Computed values

1. gaseous Fe(CO)4(SMe2), name: tetracarbonyl(dimethyl sulfide)iron: binary-encounter-Bethe (BEB) theory on Hartree-Fock orbitals with an ωB97M-V threshold (remark: not checked against measurements; its ionization threshold is unsure; Hartree-Fock's electronic state may differ from DFT's) peak value of the total electron ionisation cross-section Q_ion 21.4 Å², peak position of the electron-impact ionization cross section 94 eV
2. gaseous WH, name: tungsten monohydride: binary-encounter-Bethe (BEB) theory on Hartree-Fock orbitals with an ωB97M-V threshold (remark: not checked against measurements; its ionization threshold is unsure; Hartree-Fock's electronic state may differ from DFT's) peak value of the total electron ionisation cross-section Q_ion 7.15 Å², peak position of the electron-impact ionization cross section 56 eV
3. gaseous BiI3, name: bismuth triiodide: binary-encounter-Bethe (BEB) theory on Hartree-Fock orbitals with an ωB97M-V threshold (remark: not checked against measurements) peak value of the total electron ionisation cross-section Q_ion 20.3 Å², peak position of the electron-impact ionization cross section 52 eV
4. gaseous FeCl2(CO)4, name: tetracarbonyldichloroiron: binary-encounter-Bethe (BEB) theory on Hartree-Fock orbitals with an ωB97M-V threshold (remark: not checked against measurements; Hartree-Fock's electronic state may differ from DFT's) peak value of the total electron ionisation cross-section Q_ion 20.3 Å², peak position of the electron-impact ionization cross section 83 eV
5. gaseous RhF3, name: rhodium trifluoride: binary-encounter-Bethe (BEB) theory on Hartree-Fock orbitals with an ωB97M-V threshold (remark: not checked against measurements; Hartree-Fock's electronic state may differ from DFT's) peak value of the total electron ionisation cross-section Q_ion 6.82 Å², peak position of the electron-impact ionization cross section 119 eV
6. gaseous Ir(PF3)2, name: bis(trifluorophosphine)iridium: binary-encounter-Bethe (BEB) theory on Hartree-Fock orbitals with an ωB97M-V threshold (remark: not checked against measurements; Hartree-Fock's electronic state may differ from DFT's) peak value of the total electron ionisation cross-section Q_ion 15.8 Å², peak position of the electron-impact ionization cross section 100 eV
7. gaseous YBr3, name: yttrium tribromide: binary-encounter-Bethe (BEB) theory on Hartree-Fock orbitals with an ωB97M-V threshold (remark: not checked against measurements; Hartree-Fock's electronic state may differ from DFT's) peak value of the total electron ionisation cross-section Q_ion 15.6 Å², peak position of the electron-impact ionization cross section 62 eV
8. gaseous Ga(SMe)3, name: tris(methanethiolato)gallium: binary-encounter-Bethe (BEB) theory on Hartree-Fock orbitals with an ωB97M-V threshold (remark: not checked against measurements) peak value of the total electron ionisation cross-section Q_ion 22.5 Å², peak position of the electron-impact ionization cross section 67 eV
9. gaseous CHCl=CHCl, name: (Z)-1,2-dichloroethylene: binary-encounter-Bethe (BEB) theory on Hartree-Fock orbitals with an ωB97M-V threshold peak value of the total electron ionisation cross-section Q_ion 10.3 Å²
10. gaseous MoHF, name: fluorohydridomolybdenum: binary-encounter-Bethe (BEB) theory on Hartree-Fock orbitals with an ωB97M-V threshold (remark: not checked against measurements; Hartree-Fock's electronic state may differ from DFT's) peak value of the total electron ionisation cross-section Q_ion 6.39 Å², peak position of the electron-impact ionization cross section 81 eV
11. gaseous BCl2(NH2), name: aminodichloroborane: binary-encounter-Bethe (BEB) theory on Hartree-Fock orbitals with an ωB97M-V threshold (remark: not checked against measurements) peak value of the total electron ionisation cross-section Q_ion 10.1 Å², peak position of the electron-impact ionization cross section 74 eV
12. gaseous Ge(O)Me2, name: dimethyloxogermanium: binary-encounter-Bethe (BEB) theory on Hartree-Fock orbitals with an ωB97M-V threshold (remark: not checked against measurements) peak value of the total electron ionisation cross-section Q_ion 10.4 Å², peak position of the electron-impact ionization cross section 76 eV
13. gaseous PCl5, name: phosphorus pentachloride: binary-encounter-Bethe (BEB) theory on Hartree-Fock orbitals with an ωB97M-V threshold (remark: not checked against measurements) peak value of the total electron ionisation cross-section Q_ion 17.7 Å², peak position of the electron-impact ionization cross section 72 eV
14. gaseous Si(NEt2)(OMe)3, name: (diethylamino)trimethoxysilane: binary-encounter-Bethe (BEB) theory on Hartree-Fock orbitals with an ωB97M-V threshold (remark: not checked against measurements) peak value of the total electron ionisation cross-section Q_ion 27.5 Å², peak position of the electron-impact ionization cross section 82 eV
15. gaseous InMe(dmp), name: (3-dimethylaminopropyl)(methyl)indium: binary-encounter-Bethe (BEB) theory on Hartree-Fock orbitals with an ωB97M-V threshold (remark: not checked against measurements) peak value of the total electron ionisation cross-section Q_ion 22.7 Å², peak position of the electron-impact ionization cross section 74 eV
16. gaseous iPrNH2, name: isopropylamine: binary-encounter-Bethe (BEB) theory on Hartree-Fock orbitals with an ωB97M-V threshold peak value of the total electron ionisation cross-section Q_ion 10.7 Å²
17. gaseous nPrNH2, name: propylamine: binary-encounter-Bethe (BEB) theory on Hartree-Fock orbitals with an ωB97M-V threshold peak value of the total electron ionisation cross-section Q_ion 10.7 Å²
18. gaseous SeS, name: selenium monosulfide: binary-encounter-Bethe (BEB) theory on Hartree-Fock orbitals with an ωB97M-V threshold (remark: not checked against measurements) peak value of the total electron ionisation cross-section Q_ion 7.84 Å², peak position of the electron-impact ionization cross section 58 eV
19. gaseous SFBr, name: bromofluorosulfur: binary-encounter-Bethe (BEB) theory on Hartree-Fock orbitals with an ωB97M-V threshold (remark: not checked against measurements) peak value of the total electron ionisation cross-section Q_ion 7.78 Å², peak position of the electron-impact ionization cross section 74 eV
20. gaseous iPr-amd, name: the neutral radical of the N,N'-diisopropylacetamidinato ligand: binary-encounter-Bethe (BEB) theory on Hartree-Fock orbitals with an ωB97M-V threshold peak value of the total electron ionisation cross-section Q_ion 23.5 Å²
21. gaseous Ru(allyl)Br(CO), name: (allyl)bromo(carbonyl)ruthenium: binary-encounter-Bethe (BEB) theory on Hartree-Fock orbitals with an ωB97M-V threshold (remark: not checked against measurements; Hartree-Fock's electronic state may differ from DFT's) peak value of the total electron ionisation cross-section Q_ion 18.4 Å², peak position of the electron-impact ionization cross section 76 eV
22. gaseous SiH(NCO), name: hydrido(isocyanato)silicon: binary-encounter-Bethe (BEB) theory on Hartree-Fock orbitals with an ωB97M-V threshold (remark: not checked against measurements) peak value of the total electron ionisation cross-section Q_ion 7.68 Å², peak position of the electron-impact ionization cross section 75 eV
23. gaseous Hf(vinyl)(OMe)3, name: trimethoxo(vinyl)hafnium: binary-encounter-Bethe (BEB) theory on Hartree-Fock orbitals with an ωB97M-V threshold (remark: not checked against measurements; Hartree-Fock's electronic state may differ from DFT's) peak value of the total electron ionisation cross-section Q_ion 21.4 Å², peak position of the electron-impact ionization cross section 82 eV
24. gaseous ZnEt(SiMe3), name: ethyl(trimethylsilyl)zinc: binary-encounter-Bethe (BEB) theory on Hartree-Fock orbitals with an ωB97M-V threshold (remark: not checked against measurements) peak value of the total electron ionisation cross-section Q_ion 21.0 Å², peak position of the electron-impact ionization cross section 71 eV